Within HSE06 (relaxed in HSE06), amorphous InGaZnO4 with one O atom replaced by N (at an O site originally bonded to Zn at 1.91 Å, In at 2.09 Å, In at 2.18 Å, In at 2.27 Å, Fermi level at the conduction band minimum, against ½N2 and ½O2) (remark: a learned potential made the glass; not checked against measurements, and a related check on crystals missed; one site in one model) is found to have a formation energy (charge +1) of 6.62 eV, a formation energy (charge 0) of 4.85 eV and a formation energy (charge -1) of 3.60 eV.
SiF adsorbed on Mo(110) was studied in RPBE//rev-vdW-DF2 (remark: the same calculation in rev-vdW-DF2 missed its lab check), where its formation energy (against HF(g), SiH4(g) and H2(g)) equals -2.26 eV.
Ru(0001) with adsorbed CF2 was studied in optB88-vdW//rev-vdW-DF2 (remark: the same calculation in rev-vdW-DF2 missed its lab check), where its formation energy (against HF(g), CH4(g) and H2(g)) equals 1.91 eV.